| Compound | Symmetry | Case | Theory | Remark | Result | lab value |
|---|---|---|---|---|---|---|
| Nb₂TaSi₃C₆ | P3m1, #156 | - | GGA-PBEsol | - | theoretical electronic band gap 0.00 eV | - |
| NiRuZrSi₂ | I4̄m2, #119 | - | GGA-PBE | - | V/N 14.7 A^3/atom | - |
| InNiAu₂ | Pmmm, #47 | - | GGA-PBEsol | - | density of electronic states g(E) within roughly 0.2 eV on either side of the Fermi level 0.581 states/eV per atom; average Fermi velocity 5.009 10⁵ m/s | - |
| NiAs-type nickel monotelluride | - | - | GGA-PBEsol | - | cell length a 3.972 angstrom; c 5.180 angstrom; density ρ 8.741 g cm⁻³; mean distance to the closest neighbouring atom 2.612 angstrom; minimum first-shell distance around Te 2.634 angstrom; d_max from Te to its first coordination shell 2.634 angstrom | a = 3.96, c = 5.37 Å (NiAs type (B8)), density 8.5 g/cm³ (NiAs type, X-ray density, X-ray powder diffraction) |
| cubic trihafnium tetranitride | I4̄3d, #220 | -2% (111) biaxial strain | PET-MAD-S 1.6 (machine-learned potential) | - | strain-induced change in total energy 10.61 meV/atom; avg. in-plane stress (+ = tension) -8.105 GPa | - |
| Sn₂Cu₃Ag₃ | Pm, #6 | - | PET-OMAD-S (machine-learned potential) | without LO-TO splitting | ω_max(Γ) 190 cm⁻¹ | - |
| Mo₂WNbGe₈ | Pmmm, #47 | - | DFT-LDA | - | density of electronic states g(E) within roughly 0.4 eV on either side of the Fermi level 0.297 states/eV per atom | - |
| Ga₂InAlO₆ | R3, #146 | - | DFT-LDA | - | heat of formation -2.33 eV atom⁻¹ | - |